Computed values

Task: estimate the MACE-MPA-0+D3(BJ) (machine-learned potential) result for Y₂SiGeO₇ (space group Cm).
Answer: G_VRH 49.51 GPa, E_VRH 131.6 GPa, highest Γ-point phonon frequency of the simulation cell 968.6 cm-1, Poisson's ratio (Hill) 0.329, speed of sound (longitudinal, polycrystalline) 6.725 km/s and polycrystalline transverse sound velocity 3.396 km/s

Task: estimate the PET-OMAD-S (machine-learned potential) result for ordered CdS₀.₅Te₀.₅ (space group Pmn2₁).
Answer: G_VRH 15.54 GPa, E_VRH 42.07 GPa, Poisson's ratio (Hill) 0.354, speed of sound (longitudinal, polycrystalline) 3.538 km/s, polycrystalline transverse sound velocity 1.681 km/s and Debye temperature (elastic) 183.2 K

Q: What does WC give for Si₃Ge₂Sn (space group P3m1) (remark: doubtful)?
A: The G_VRH is 42.50 GPa, the E_VRH is 106.4 GPa, the elastic stiffness coefficient c11 is 129.7 GPa, the elastic stiffness coefficient c12 is 51.24 GPa, the elastic stiffness coefficient c13 is 32.77 GPa and the elastic stiffness coefficient c33 is 150.8 GPa.

Task: estimate the PET-OMat-S (machine-learned potential) result for Ti₂WVO₈ (space group Cm).
Answer: G_VRH 42.87 GPa, E_VRH 118.0 GPa and highest Γ-point phonon frequency of the simulation cell 887.0 cm-1